We ran LC-ωPBE-D3(BJ)/SMD//B3LYP-D4 on HBr-mediated In–Sb bond scission in the InSb model cluster InCl2(H2O)-SbH2 in water (3 further explicit waters, etchant at 1 mol/L, its parts already together, a path on which the metal first binds the new group) (remark: this method missed its lab check; the change with temperature is unreliable; the metal has fewer neighbors than in many solids, so may react far more easily than its film; the metal may hold too few waters; ωB97M-V's barriers on metals are below measured ones) and found that its log10(k_Eyring/s⁻¹) per bond at 80 °C with 1 mol/L pre-associated etchant is 3.1.
We ran PBE0-D3(BJ)/SMD//B3LYP-D4 on the splitting of the germanium–hydrogen bond of GeH2(SiH3)–H (a cluster mimicking SiGe) by the HF2⁻ anion in water (3 further explicit waters, etchant at 1 mol/L, direct path with no adduct) (remark: this method missed its lab check; the change with temperature is unreliable; ωB97M-V's barriers for Ge and SiGe are far above those from measured etch rates) and found that its lg(k/s⁻¹) per bond from Eyring theory at 80 °C and c(etchant) = 1 mol/L is -7.3.
When the aqueous cleavage of the Ge-Si bond of Ge(SiH3)(OH)2-SiH3 (a cluster model of SiGe) by water (helped by F⁻) (3 further explicit waters, etchant at 1 mol/L, associative path) is calculated with PBE0-D3(BJ)/SMD//B3LYP-D4 (remark: this method missed its lab check; the change with temperature is unreliable; ωB97M-V's barriers for Ge and SiGe are far above those from measured etch rates), the lg(k/s⁻¹) per bond from Eyring theory at 80 °C and c(etchant) = 1 mol/L is -7.8.
When the reaction Si(GeH3)2(SiH3)-H + F⁻ (Si-H cleavage, aqueous, SiGe cluster model) (3 further explicit waters, etchant at 1 mol/L, associative path) is calculated with ωB97M-V/C-PCM//B3LYP-D4 (remark: this method missed its lab check; the change with temperature is unreliable), the lg(k/s⁻¹) per bond from Eyring theory at 80 °C and c(etchant) = 1 mol/L is -7.7.
We ran PBE0-D3(BJ)/SMD//B3LYP-D4 on splitting of Si(OSiH3)2(CH3)–OSiH3 (a cluster mimicking low-k organosilica) at the Si–O bond by HF under aqueous conditions (3 further explicit waters, etchant at 1 mol/L, associative path) (remark: this method missed its lab check; the change with temperature is unreliable) and found that its lg(k/s⁻¹) per bond from Eyring theory at 80 °C and c(etchant) = 1 mol/L is 0.1.
We ran PBE0-D3(BJ)/SMD//B3LYP-D4 on the aqueous cleavage of the Si-O bond of SiF-O at a corner of the cage Si4O6, whose other corners bear H (a cluster model of SiO2) by HF (3 further explicit waters, etchant at 1 mol/L, associative path) (remark: this method missed its lab check; the change with temperature is unreliable) and found that its lg(k/s⁻¹) per bond from Eyring theory at 80 °C and c(etchant) = 1 mol/L is 5.6.
We ran ωB97M-V/C-PCM//B3LYP-D4 on the aqueous cleavage of the Si-O bond of SiF3-OSO2OH (a cluster model of SiO2 in sulfuric acid) by acid hydrolysis with H3O⁺ (3 further explicit waters, etchant at 1 mol/L, associative path) (remark: this method missed its lab check; the change with temperature is unreliable; a lower path may exist; probably too high, as the hydronium must stay beside the bond) and found that its lg(k/s⁻¹) per bond from Eyring theory at 80 °C and c(etchant) = 1 mol/L is 3.5 and its lg(k/s⁻¹) per bond from Eyring theory at 160 °C and c(etchant) = 1 mol/L is 3.1.
We ran r2SCAN-D4/SMD//B3LYP-D4 on the aqueous oxidation of the Si-Si bond of Si(BH3⁻)(SiH3)(OH)-SiH3 (a cluster model of silicon with boron) by peracetic acid (3 further explicit waters, etchant at 1 mol/L, one-step oxidation) (remark: this method missed its lab check; the change with temperature is unreliable) and found that its lg(k/s⁻¹) per bond from Eyring theory at 80 °C and c(etchant) = 1 mol/L is 2.8.
We ran PBE0-D3(BJ)/SMD//B3LYP-D4 on the aqueous reaction SiF3-NH2 + HF + H3O⁺ (Si–N cleavage, silicon nitride cluster model) (3 further explicit waters, etchant at 1 mol/L, its parts already together, associative path) (remark: this method missed its lab check; the change with temperature is unreliable; ωB97M-V's Si-N barriers are far below those from measured etch rates) and found that its log10(k_Eyring/s⁻¹) per bond at 80 °C with 1 mol/L pre-associated etchant is 1.7.
When hydrolysis of the Al–O bond in the Al2O3 cluster model Al(OH)F(H2O)-OAl(OH)2(H2O) by H2O in aqueous solution (3 further explicit waters, in pure water, hydrolysis) is calculated with r2SCAN-D4/SMD//B3LYP-D4 (remark: this method missed its lab check; the change with temperature is unreliable; the metal has fewer neighbors than in many solids, so may react far more easily than its film; the metal may hold too few waters; ωB97M-V's barriers on metals are below measured ones; forms with a further bridge, which can be much lower, were left out), the log10 of the reaction rate per bond in 1/s from the Eyring equation for pure water at 80 °C is 7.6 and the log10 of the reaction rate per bond in 1/s from the Eyring equation for pure water at 160 °C is 8.5.
When Si–N scission by OH⁻(aq) at Si(OH)2-NH in cyclo-Si(OH)2NH(SiH2NH) (Si3N4 cluster model) (3 further explicit waters, etchant at 1 mol/L, associative path) is calculated with PBE0-D3(BJ)/SMD//B3LYP-D4 (remark: this method missed its lab check; the change with temperature is unreliable; ωB97M-V's Si-N barriers are far below those from measured etch rates), the lg(k/s⁻¹) per bond from Eyring theory at 80 °C and c(etchant) = 1 mol/L is 4.9.
We ran LC-ωPBE-D3(BJ)/SMD//B3LYP-D4 on aqueous-phase HBr attack cleaving the Ti–N linkage of the Ti(OH)3-NHTi(OH)3 cluster representing an oxidized titanium nitride surface (3 further explicit waters, etchant at 1 mol/L, its parts already together, a path on which the metal first binds the new group) (remark: this method missed its lab check; the change with temperature is unreliable; the metal has fewer neighbors than in many solids, so may react far more easily than its film; the metal may hold too few waters; ωB97M-V's barriers on metals are below measured ones; forms with a further bridge, which can be much lower, were left out) and found that its log10(k_Eyring/s⁻¹) per bond at 80 °C with 1 mol/L pre-associated etchant is 7.6.
When the aqueous cleavage of the Ge-Ge bond of GeH3-GeH3 (a cluster model of germanium) by HF2⁻ (3 further explicit waters, etchant at 1 mol/L, direct path with no adduct) is calculated with LC-ωPBE-D3(BJ)/SMD//B3LYP-D4 (remark: this method missed its lab check; the change with temperature is unreliable; rough, as its top isn't a saddle; ωB97M-V's barriers for Ge and SiGe are far above those from measured etch rates), the lg(k/s⁻¹) per bond from Eyring theory at 80 °C and c(etchant) = 1 mol/L is -13.0.
When the aqueous cleavage of the In-Sb bond of In(OH)2(H2O)-SbH2 (a cluster model of InSb) by OH⁻ (3 further explicit waters, etchant at 1 mol/L, hydrolysis) is calculated with r2SCAN-D4/SMD//B3LYP-D4 (remark: this method missed its lab check; the change with temperature is unreliable; the metal has fewer neighbors than in many solids, so may react far more easily than its film; the metal may hold too few waters; ωB97M-V's barriers on metals are below measured ones), the lg(k/s⁻¹) per bond from Eyring theory at 80 °C and c(etchant) = 1 mol/L is -4.0.
We ran ωB97M-V/C-PCM//B3LYP-D4 on the aqueous cleavage of the Si-Cl bond of Si(OSiH3)3-Cl (a cluster model of SiO2 with leftover Cl) by water (3 further explicit waters, in pure water, direct path with no adduct) (remark: this method missed its lab check; the change with temperature is unreliable) and found that its log10 of the reaction rate per bond in 1/s from the Eyring equation for pure water at 80 °C is 4.4 and its log10 of the reaction rate per bond in 1/s from the Eyring equation for pure water at 160 °C is 4.5.
We ran PBE0-D3(BJ)/SMD//B3LYP-D4 on Si–F bond cleavage in SiF3-F by NH3 in aqueous solution (3 further explicit waters, etchant at 1 mol/L, associative path) (remark: this method missed its lab check; the change with temperature is unreliable) and found that its lg(k/s⁻¹) per bond from Eyring theory at 80 °C and c(etchant) = 1 mol/L is 1.3.
When the aqueous cleavage of the Si-N bond of Si(NH2)2F-NHSiH3 (a cluster model of silicon nitride) by acid hydrolysis with H3O⁺ (3 further explicit waters, etchant at 1 mol/L, associative path) is calculated with ωB97M-V/C-PCM//B3LYP-D4 (remark: this method missed its lab check; the change with temperature is unreliable; probably overstates the barrier, as another protonated group would leave first; ωB97M-V's Si-N barriers are far below those from measured etch rates), the lg(k/s⁻¹) per bond from Eyring theory at 80 °C and c(etchant) = 1 mol/L is 6.4 and the lg(k/s⁻¹) per bond from Eyring theory at 160 °C and c(etchant) = 1 mol/L is 7.3.
We ran r2SCAN-D4/SMD//B3LYP-D4 on HF2⁻-induced Si–H bond rupture in Si(SiH3)2(OH)-H (a molecular model of silicon) in aqueous media (3 further explicit waters, etchant at 1 mol/L, associative path) (remark: this method missed its lab check; the change with temperature is unreliable) and found that its lg(k/s⁻¹) per bond from Eyring theory at 80 °C and c(etchant) = 1 mol/L is 4.3.
We ran LC-ωPBE-D3(BJ)/SMD//B3LYP-D4 on HF-mediated Si–O bond scission in the SiO2 model cluster Si(OSiH3)(OH)2-OH in water (3 further explicit waters, etchant at 1 mol/L, associative path) (remark: this method missed its lab check; the change with temperature is unreliable) and found that its lg(k/s⁻¹) per bond from Eyring theory at 80 °C and c(etchant) = 1 mol/L is 2.8.
When the aqueous cleavage of the Si-O bond of Si(CH3)3-OSi(OH)3 (a cluster model of a silylated oxide or low-k film) by water (helped by H2SO4) (3 further explicit waters, etchant at 1 mol/L, its parts already together, direct path with no adduct) is calculated with ωB97M-V/C-PCM//B3LYP-D4 (remark: this method missed its lab check; the change with temperature is unreliable), the log10(k_Eyring/s⁻¹) per bond at 80 °C with 1 mol/L pre-associated etchant is -0.2 and the log10(k_Eyring/s⁻¹) per bond at 160 °C with 1 mol/L pre-associated etchant is 0.5.
When the GeH2(GeH3)-GeH3 + H2O2 reaction in water (Ge–Ge bond oxidation, Ge cluster model) (3 further explicit waters, etchant at 1 mol/L, one-step oxidation) is calculated with PBE0-D3(BJ)/SMD//B3LYP-D4 (remark: this method missed its lab check; the change with temperature is unreliable; B3LYP-D4 and ωB97M-V disagree, so the saddle may be misplaced; ωB97M-V's barriers for Ge and SiGe are far above those from measured etch rates), the lg(k/s⁻¹) per bond from Eyring theory at 80 °C and c(etchant) = 1 mol/L is -11.0.
When the aqueous cleavage of the Si-O bond of Si(OH)3-OGe(OH)3 (a cluster model of SiGe's oxide) by water (helped by H3PO4) (3 further explicit waters, etchant at 1 mol/L, associative path) is calculated with LC-ωPBE-D3(BJ)/SMD//B3LYP-D4 (remark: this method missed its lab check; the change with temperature is unreliable), the lg(k/s⁻¹) per bond from Eyring theory at 80 °C and c(etchant) = 1 mol/L is -0.4 and the lg(k/s⁻¹) per bond from Eyring theory at 160 °C and c(etchant) = 1 mol/L is -0.2.
When the aqueous cleavage of the Si-O bond of Si(OPO(OH)2)(OSiH3)2-OSiH3 (a cluster model of SiO2) by water (3 further explicit waters, in pure water, associative path) is calculated with PBE0-D3(BJ)/SMD//B3LYP-D4 (remark: this method missed its lab check; the change with temperature is unreliable), the log10 of the reaction rate per bond in 1/s from the Eyring equation for pure water at 80 °C is 2.3 and the log10 of the reaction rate per bond in 1/s from the Eyring equation for pure water at 160 °C is 4.0.
We ran ωB97M-V/C-PCM//B3LYP-D4 on the aqueous cleavage of the Si-H bond of Si(OSiH3)(SiH3)2-H (a cluster model of silicon's native oxide) by OH⁻ (3 further explicit waters, etchant at 1 mol/L, associative path) (remark: this method missed its lab check; the change with temperature is unreliable; rough, as its top isn't a saddle) and found that its lg(k/s⁻¹) per bond from Eyring theory at 80 °C and c(etchant) = 1 mol/L is 5.1.
When the aqueous cleavage of the Zn-O bond of Zn(OH)(H2O)2-OIn(OH)2(H2O) (a cluster model of an oxide of In, Ga, Zn or Sn, such as IGZO or ITO) by H3PO4 (3 further explicit waters, etchant at 1 mol/L, a path on which the metal first binds the new group) is calculated with PBE0-D3(BJ)/SMD//B3LYP-D4 (remark: this method missed its lab check; the change with temperature is unreliable; the metal has fewer neighbors than in many solids, so may react far more easily than its film; the metal may hold too few waters; ωB97M-V's barriers on metals are below measured ones; forms with a further bridge, which can be much lower, were left out), the lg(k/s⁻¹) per bond from Eyring theory at 80 °C and c(etchant) = 1 mol/L is 9.3 and the lg(k/s⁻¹) per bond from Eyring theory at 160 °C and c(etchant) = 1 mol/L is 9.9.
When Si-Si oxidation in the Si(SiH3)2(OH)-SiH3 silicon cluster model by H2O2(aq) (6 further explicit waters, etchant at 1 mol/L, multistep oxidation) is calculated with PBE0-D3(BJ)/SMD//B3LYP-D4 (remark: this method missed its lab check; the change with temperature is unreliable), the lg(k/s⁻¹) per bond from Eyring theory at 80 °C and c(etchant) = 1 mol/L is -1.0.
When the aqueous oxidation of the Si-H bond of SiH-H on an edge of a ten-atom cage cut from silicon and capped with H, as on a (100) face (a cluster model of silicon) by peracetic acid (3 further explicit waters, etchant at 1 mol/L, multistep oxidation) is calculated with LC-ωPBE-D3(BJ)/SMD//B3LYP-D4 (remark: this method missed its lab check; the change with temperature is unreliable), the lg(k/s⁻¹) per bond from Eyring theory at 80 °C and c(etchant) = 1 mol/L is -11.7.
We ran r2SCAN-D4/SMD//B3LYP-D4 on the aqueous cleavage of the Si-O bond of SiF3-OGe(OH)3 (a cluster model of SiGe's oxide) by F⁻ (3 further explicit waters, etchant at 1 mol/L, associative path) (remark: this method missed its lab check; the change with temperature is unreliable) and found that its lg(k/s⁻¹) per bond from Eyring theory at 80 °C and c(etchant) = 1 mol/L is 8.2.
When aqueous Si-Cl scission on post-halogen-etch Si (Si(SiH3)3-Cl cluster) with F⁻ as the attacking species (no further explicit waters, etchant at 1 mol/L, direct path with no adduct) is calculated with DLPNO-CCSD(T)/CBS//B3LYP-D4 plus ωB97M-V/SMD solvation (remark: this method missed its lab check; the change with temperature is unreliable; rough, as its top isn't a saddle; with so few waters the separated reactants lie too high, so the etchant seems too reactive), the lg(k/s⁻¹) per bond from Eyring theory at 80 °C and c(etchant) = 1 mol/L is 8.9.
When the aqueous cleavage of the Si-Ge bond of Si(OSiH3)(GeH3)2-GeH3 (a cluster model of SiGe under its native oxide) by OH⁻ (3 further explicit waters, etchant at 1 mol/L, associative path) is calculated with ωB97M-V/C-PCM//B3LYP-D4 (remark: this method missed its lab check; the change with temperature is unreliable; rough, as its top isn't a saddle; ωB97M-V's barriers for Ge and SiGe are far above those from measured etch rates), the lg(k/s⁻¹) per bond from Eyring theory at 80 °C and c(etchant) = 1 mol/L is 4.8.
We ran ωB97M-V/C-PCM//B3LYP-D4 on H3PO4-mediated Si–N bond scission in the SiCN model cluster Si(CH2SiH3)(OH)2-NHSiH3 in water (3 further explicit waters, etchant at 1 mol/L, associative path) (remark: this method missed its lab check; the change with temperature is unreliable; ωB97M-V's Si-N barriers are far below those from measured etch rates) and found that its lg(k/s⁻¹) per bond from Eyring theory at 80 °C and c(etchant) = 1 mol/L is 4.7 and its lg(k/s⁻¹) per bond from Eyring theory at 160 °C and c(etchant) = 1 mol/L is 4.1.
We ran PBE0-D3(BJ)/SMD//B3LYP-D4 on the aqueous cleavage of the Zn-O bond of Zn(OH)(H2O)2-OZn(OH)(H2O)2 (a cluster model of an oxide of In, Ga, Zn or Sn, such as IGZO or ITO) by acetic acid (3 further explicit waters, etchant at 1 mol/L, a path on which the metal first binds the new group) (remark: this method missed its lab check; the change with temperature is unreliable; the metal has fewer neighbors than in many solids, so may react far more easily than its film; the metal may hold too few waters; ωB97M-V's barriers on metals are below measured ones; forms with a further bridge, which can be much lower, were left out) and found that its lg(k/s⁻¹) per bond from Eyring theory at 80 °C and c(etchant) = 1 mol/L is 9.2.